Crystal & Case & Theory & Strain energy per atom [meV atom⁻¹] & Mean biaxial stress (tension positive) [GPa] \\
\hline
hexagonal diamond Si & +1% biaxial strain in the (11-20) plane & SCAN & 2.850 & 2.276 \\